formula	symmetry	system	theory	remark	result
tetragonal AgHg₂AlTe₄	I4̄2m, tetragonal	electrons in the conduction band	r²SCAN + spin-orbit coupling	The undoped crystal's own electrons and holes change the coefficient by 10 μV/K or more up to 10¹⁸ per cm³ at 600 K and up to 10¹⁸ at 900 K, and the second set's often at heavier doping and lower temperature too. Those values hang on the gap, and on giving electrons and holes the same relaxation time. r2SCAN usually makes a gap too narrow. HSE06 gives these bands a gap of 0.74 eV	thermopower at 600 K for a doping level of 1e+18 cm⁻³ -221 uV/K; thermopower at 600 K for a doping level of 1e+19 cm⁻³ -102 uV/K
spinel ZnIn2O4	Fd-3m	holes	r²SCAN + spin-orbit coupling	The holes are so heavy that they may hop rather than move in bands, which the calculation assumes	thermopower at 600 K for a doping level of 1e+18 cm⁻³ 894 uV/K; thermopower at 600 K for a doping level of 1e+19 cm⁻³ 696 uV/K; thermopower at 600 K for a doping level of 1e+20 cm⁻³ 497 uV/K; thermopower at 600 K for a doping level of 1e+21 cm⁻³ 297 uV/K
alpha-Zr₂N₂S	-	electrons in the conduction band	HSE06 + spin-orbit coupling	-	thermopower at 600 K for a doping level of 1e+18 cm⁻³ -537 uV/K; thermopower at 600 K for a doping level of 1e+19 cm⁻³ -341 uV/K; thermopower at 600 K for a doping level of 1e+20 cm⁻³ -158 uV/K; thermopower at 600 K for a doping level of 1e+21 cm⁻³ -45 uV/K
Zn2In2S5	P63mc	electrons	r²SCAN + spin-orbit coupling	The undoped crystal's own electrons and holes change the coefficient by 10 μV/K or more up to 10¹⁸ per cm³ at 600 K and up to 10¹⁹ at 900 K, and the second set's often at heavier doping and lower temperature too. Those values hang on the gap, and on giving electrons and holes the same relaxation time. r2SCAN usually makes a gap too narrow. HSE06 gives these bands a gap of 0.85 eV	thermopower at 600 K for a doping level of 1e+18 cm⁻³ -278 uV/K; thermopower at 600 K for a doping level of 1e+19 cm⁻³ -188 uV/K; thermopower at 600 K for a doping level of 1e+20 cm⁻³ -58 uV/K
orthorhombic Rb₂LiAsO₄	Cmc2₁, orthorhombic	electrons in the conduction band	r²SCAN + spin-orbit coupling	-	thermopower at 600 K for a doping level of 1e+18 cm⁻³ -485 uV/K; thermopower at 600 K for a doping level of 1e+19 cm⁻³ -290 uV/K; thermopower at 600 K for a doping level of 1e+20 cm⁻³ -118 uV/K
1T-PtSe₂	-	holes in the valence band	HSE06 + spin-orbit coupling	-	thermopower at 600 K for a doping level of 1e+18 cm⁻³ -107 uV/K; thermopower at 600 K for a doping level of 1e+19 cm⁻³ -81 uV/K; thermopower at 600 K for a doping level of 1e+20 cm⁻³ 96 uV/K
CdSiP₂ chalcopyrite	-	holes in the valence band	r²SCAN + spin-orbit coupling	-	thermopower at 600 K for a doping level of 1e+18 cm⁻³ 643 uV/K; thermopower at 600 K for a doping level of 1e+19 cm⁻³ 449 uV/K; thermopower at 600 K for a doping level of 1e+20 cm⁻³ 279 uV/K; thermopower at 600 K for a doping level of 1e+21 cm⁻³ 138 uV/K
orthorhombic Mg₂ZnSeS₂	Cmc2₁, orthorhombic	electrons in the conduction band	HSE06 + spin-orbit coupling	-	thermopower at 600 K for a doping level of 1e+18 cm⁻³ -394 uV/K; thermopower at 600 K for a doping level of 1e+19 cm⁻³ -204 uV/K; thermopower at 600 K for a doping level of 1e+20 cm⁻³ -66 uV/K
orthorhombic Y₂P₄O₁₃	C222₁, orthorhombic	holes in the valence band	r²SCAN + spin-orbit coupling	-	thermopower at 600 K for a doping level of 1e+18 cm⁻³ 754 uV/K; thermopower at 600 K for a doping level of 1e+19 cm⁻³ 555 uV/K; thermopower at 600 K for a doping level of 1e+20 cm⁻³ 357 uV/K; thermopower at 600 K for a doping level of 1e+21 cm⁻³ 156 uV/K
schafarzikite-type ZnSb₂O₄	-	holes in the valence band	r²SCAN + spin-orbit coupling	-	thermopower at 600 K for a doping level of 1e+18 cm⁻³ 788 uV/K; thermopower at 600 K for a doping level of 1e+19 cm⁻³ 590 uV/K; thermopower at 600 K for a doping level of 1e+20 cm⁻³ 392 uV/K; thermopower at 600 K for a doping level of 1e+21 cm⁻³ 201 uV/K
pyrochlore Lu2Ti2O7	Fd-3m	holes	r²SCAN + spin-orbit coupling	-	thermopower at 600 K for a doping level of 1e+18 cm⁻³ 778 uV/K; thermopower at 600 K for a doping level of 1e+19 cm⁻³ 580 uV/K; thermopower at 600 K for a doping level of 1e+20 cm⁻³ 382 uV/K; thermopower at 600 K for a doping level of 1e+21 cm⁻³ 189 uV/K
hexagonal AlVO₄	P6₃mc, hexagonal	electrons in the conduction band	r²SCAN + spin-orbit coupling	-	thermopower at 600 K for a doping level of 1e+18 cm⁻³ -794 uV/K; thermopower at 600 K for a doping level of 1e+19 cm⁻³ -595 uV/K; thermopower at 600 K for a doping level of 1e+20 cm⁻³ -397 uV/K; thermopower at 600 K for a doping level of 1e+21 cm⁻³ -200 uV/K
monoclinic C₁₂H₈FeN₁₀	C2/m, monoclinic	holes in the valence band	HSE06 + spin-orbit coupling	-	thermopower at 600 K for a doping level of 1e+18 cm⁻³ 766 uV/K; thermopower at 600 K for a doping level of 1e+19 cm⁻³ 568 uV/K; thermopower at 600 K for a doping level of 1e+20 cm⁻³ 368 uV/K; thermopower at 600 K for a doping level of 1e+21 cm⁻³ 162 uV/K
TbRhSi3	I4mm	holes	r²SCAN + spin-orbit coupling	The undoped crystal's own electrons and holes change the coefficient by 10 μV/K or more up to 10²¹ per cm³ at 300 K, up to 10²¹ at 600 K and up to 10²¹ at 900 K, and the second set's often at heavier doping and lower temperature too. Those values hang on the overlap, and on giving electrons and holes the same relaxation time. In the DFT code and without spin-orbit coupling, HSE06 gives these bands no gap	thermopower at 600 K for a doping level of 1e+18 cm⁻³ 5 uV/K; thermopower at 600 K for a doping level of 1e+19 cm⁻³ 5 uV/K; thermopower at 600 K for a doping level of 1e+20 cm⁻³ 5 uV/K; thermopower at 600 K for a doping level of 1e+21 cm⁻³ 4 uV/K
tetragonal CuHg₂AlSe₄	I4̄, tetragonal	holes in the valence band	HSE06 + spin-orbit coupling	-	thermopower at 600 K for a doping level of 1e+18 cm⁻³ 631 uV/K; thermopower at 600 K for a doping level of 1e+19 cm⁻³ 434 uV/K; thermopower at 600 K for a doping level of 1e+20 cm⁻³ 248 uV/K; thermopower at 600 K for a doping level of 1e+21 cm⁻³ 111 uV/K
orthorhombic Y₂GeO₅	Pnma, orthorhombic	electrons in the conduction band	HSE06 + spin-orbit coupling	-	thermopower at 600 K for a doping level of 1e+18 cm⁻³ -485 uV/K; thermopower at 600 K for a doping level of 1e+19 cm⁻³ -290 uV/K; thermopower at 600 K for a doping level of 1e+20 cm⁻³ -119 uV/K
SrIn	Fdd2	electrons	HSE06 + spin-orbit coupling	-	thermopower at 600 K for a doping level of 1e+18 cm⁻³ -65 uV/K; thermopower at 600 K for a doping level of 1e+19 cm⁻³ -67 uV/K; thermopower at 600 K for a doping level of 1e+20 cm⁻³ -79 uV/K; thermopower at 600 K for a doping level of 1e+21 cm⁻³ -70 uV/K
monoclinic LiGaBr₄	P2₁/c, monoclinic	electrons in the conduction band	r²SCAN + spin-orbit coupling	-	thermopower at 600 K for a doping level of 1e+18 cm⁻³ -537 uV/K; thermopower at 600 K for a doping level of 1e+19 cm⁻³ -341 uV/K; thermopower at 600 K for a doping level of 1e+20 cm⁻³ -167 uV/K; thermopower at 600 K for a doping level of 1e+21 cm⁻³ -78 uV/K
triclinic Na₂Mg(SO₃)₂·2H₂O	P1̄, triclinic	holes in the valence band	r²SCAN + spin-orbit coupling	The holes are so heavy that they may hop rather than move in bands, which the calculation assumes	thermopower at 600 K for a doping level of 1e+18 cm⁻³ 821 uV/K; thermopower at 600 K for a doping level of 1e+19 cm⁻³ 623 uV/K; thermopower at 600 K for a doping level of 1e+20 cm⁻³ 424 uV/K; thermopower at 600 K for a doping level of 1e+21 cm⁻³ 222 uV/K
monoclinic BaS₃O₉	P2₁, monoclinic	electrons in the conduction band	HSE06 + spin-orbit coupling	The electrons are so heavy that they may hop rather than move in bands, which the calculation assumes	thermopower at 600 K for a doping level of 1e+18 cm⁻³ -764 uV/K; thermopower at 600 K for a doping level of 1e+19 cm⁻³ -566 uV/K; thermopower at 600 K for a doping level of 1e+20 cm⁻³ -367 uV/K; thermopower at 600 K for a doping level of 1e+21 cm⁻³ -162 uV/K
hexagonal Ga₅O₇(OH)	P6₃mc, hexagonal	electrons in the conduction band	r²SCAN + spin-orbit coupling	-	thermopower at 600 K for a doping level of 1e+18 cm⁻³ -418 uV/K; thermopower at 600 K for a doping level of 1e+19 cm⁻³ -226 uV/K; thermopower at 600 K for a doping level of 1e+20 cm⁻³ -76 uV/K
BaZrO3	Imma	electrons	HSE06 + spin-orbit coupling	-	thermopower at 600 K for a doping level of 1e+18 cm⁻³ -627 uV/K; thermopower at 600 K for a doping level of 1e+19 cm⁻³ -430 uV/K; thermopower at 600 K for a doping level of 1e+20 cm⁻³ -241 uV/K; thermopower at 600 K for a doping level of 1e+21 cm⁻³ -92 uV/K
sphalerite-type CdTe	-	electrons in the conduction band	HSE06 + spin-orbit coupling	-	thermopower at 600 K for a doping level of 1e+18 cm⁻³ -292 uV/K; thermopower at 600 K for a doping level of 1e+19 cm⁻³ -123 uV/K
Y3GaS6	Cmc21	electrons	r²SCAN + spin-orbit coupling	-	thermopower at 600 K for a doping level of 1e+18 cm⁻³ -683 uV/K; thermopower at 600 K for a doping level of 1e+19 cm⁻³ -484 uV/K; thermopower at 600 K for a doping level of 1e+20 cm⁻³ -289 uV/K; thermopower at 600 K for a doping level of 1e+21 cm⁻³ -109 uV/K